r²SCAN run on K2CuF8 (No. 12) finished: fully spin-polarised energy range at the top of the valence band = 0.50 eV, opposite-spin CBM relative to the overall CBM = 0.53 eV
r²SCAN run on EuSbO2Br (Cmcm) finished: fully spin-polarised energy range at the top of the valence band = 2.91 eV, opposite-spin CBM relative to the overall CBM = 0.06 eV
r2SCAN+U run on Li5CrCl8 (No. 65) finished: fully spin-polarised energy range at the top of the valence band = 0.21 eV, opposite-spin CBM relative to the overall CBM = 1.29 eV
r2SCAN+U run on Mn3Cr3V2O16 (No. 1) finished: fully spin-polarised energy range at the top of the valence band = 1.28 eV, opposite-spin CBM relative to the overall CBM = 0.93 eV
r2SCAN+U+rVV10 run on TlMnTiCl6 (No. 9) finished: fully spin-polarised energy range at the top of the valence band = 0.96 eV, opposite-spin CBM relative to the overall CBM = 0.63 eV
r2SCAN+U run on MgFe2NbO6 (No. 1) finished: fully spin-polarised energy range at the top of the valence band = 1.03 eV, opposite-spin CBM relative to the overall CBM = 0.84 eV
r2SCAN+U run on KZrVF7 (Pnna) finished: fully spin-polarised energy range at the top of the valence band = 4.36 eV, opposite-spin CBM relative to the overall CBM = 0.05 eV
r2SCAN+U run on InTiF4 (No. 15) finished: fully spin-polarised energy range at the top of the valence band = 0.78 eV, opposite-spin CBM relative to the overall CBM = 0.52 eV
r2SCAN+U run on Cs4Ca3PuCl12 (Im-3m) finished: fully spin-polarised energy range at the top of the valence band = 4.88 eV, opposite-spin CBM relative to the overall CBM = 0.08 eV
r2SCAN+U run on Co2FeSnO6 (No. 146) finished: fully spin-polarised energy range at the top of the valence band = 0.10 eV, opposite-spin CBM relative to the overall CBM = 0.44 eV
r²SCAN run on Cs2KMn(CN)6 (No. 14) finished: fully spin-polarised energy range at the top of the valence band = 1.12 eV, opposite-spin CBM relative to the overall CBM = 2.50 eV
r2SCAN+U run on Na3Ni3IO8 (No. 166) finished: fully spin-polarised energy range at the top of the valence band = 0.46 eV, opposite-spin CBM relative to the overall CBM = 0.10 eV